DFT results

Formula  Symmetry  Functional  Result
rhombohedral RbBrO₃  R3m  r²SCAN  nearest neighbours (Br–O) 1.66 Å; nearest neighbours (Rb–O) 3.06 Å
tetragonal Ti₄SiP  P4/mcc  r²SCAN  reflectance (450 nm) 51 %; reflectance (550 nm) 53 %; reflectance (633 nm) 54 %; reflectance (650 nm) 55 %
orthorhombic MgRh₂Ir  Cmmm  r²SCAN  interband ε2 (0.5 eV) 96; interband ε2 (0.75 eV) 91; interband ε2 (1 eV) 61; interband ε2 (1.25 eV) 42; interband ε2 (1.5 eV) 37; interband ε2 (2 eV) 22
orthorhombic SrHF  Pnma  r2SCAN+SOC  valence spin splitting 0.00 meV; valence spin splitting coefficient α 0.00 eV Å; conduction spin splitting 0.00 meV; conduction spin splitting coefficient α 0.00 eV Å
orthorhombic Ta₆NbIr  Cmmm  r²SCAN  reflectance (450 nm) 57 %; reflectance (550 nm) 60 %; reflectance (633 nm) 62 %; reflectance (650 nm) 63 %
trigonal GdYCu₂O₄  P3̄m1  r²SCAN  net magnetic moment 0.00 μB/atom
trigonal Rb₃Hg₂ZnF₉  P3̄m1  r2SCAN shifted to the HSE06 gap  refractive index at long wavelengths 1.59; electronic permittivity 2.53; refractive index at 589 nm 1.61; birefringence at long wavelengths 0.001; birefringence at 589 nm 0.001; Abbe number 39
tetragonal LaCu₂ZnGa  I4̄m2  r²SCAN  mean Bader basin volume (La) 22.1 Å³; mean Bader basin volume (Cu) 17.4 Å³; mean Bader basin volume (Zn) 16.3 Å³; mean Bader basin volume (Ga) 18.1 Å³
tetragonal Y₂HfRh₅Ga₂  P4/mbm  r²SCAN  states at Fermi level with spin-orbit coupling 0.34 per eV per atom
monoclinic B₃AsO₆  C2/c  r2SCAN+SOC  valence spin splitting 0.00 meV; valence spin splitting coefficient α 0.00 eV Å; conduction spin splitting 0.00 meV; conduction spin splitting coefficient α 0.00 eV Å
KCd2IO6  R3  r2SCAN shifted to the HSE06 gap  refractive index at 589 nm (across c) 1.92; refractive index at 589 nm (along c) 1.90
Na6Sn2S7  C2/c  r²SCAN  distance to the next valence band 0.00 eV
orthorhombic Mg₂Zn₃Ga₄  Fmmm  r²SCAN  colour CIELAB (L*) 94; colour CIELAB (a*) 1; colour CIELAB (b*) -1; colour CIELAB (C*) 1
monoclinic C₄H₂N₂O₂STl₂  P2₁/c  r2SCAN+rVV10  nearest neighbours (N–H) 1.03 Å; nearest neighbours (C–H) 1.08 Å; nearest neighbours (C–O) 1.26 Å; nearest neighbours (C–N) 1.32 Å; nearest neighbours (C–S) 1.73 Å; nearest neighbours (Tl–O) 2.76 Å
tetragonal Rb₂PuBr₆  P4/mnc  r2SCAN+rVV10  formation energy -1.84 eV/atom
RhVSe4  Pmn21  r2SCAN+rVV10  formation energy -0.68 eV/atom